First-principles data

We ran r2SCAN+rVV10 on ZrSi (010) [Cmcm] grown on Sr3P4 (010) [Fdd2] (remark: this method failed a lab check: work of separation) and found that its ideal work of separation (W_sep) is 0.980 J/m2.
We ran r2SCAN+rVV10 on Pa-3 PdSb2(100) on P4/mmm TiAlN2(001) [rock salt (100)] and found that its ideal work of separation (W_sep) is 1.43 J/m2, its shortest interatomic distance across the interface is 2.76 Å and its contact potential V_c is 2.95 eV.
We ran r2SCAN+rVV10 on SrF2 (111) [Fm-3m] grown on Sc2O2S (0001) [P6_3/mmc] and found that its ideal work of separation (W_sep) is 0.489 J/m2, its shortest interatomic distance across the interface is 2.06 Å and its dipole-induced potential shift at the interface is -0.927 eV.
When Au (111) [Fm-3m] grown on MoSe2 (0001) [P6_3/mmc] is calculated with r2SCAN+rVV10 (remark: this method failed a lab check: work of separation), the ideal work of separation (W_sep) is 0.704 J/m2.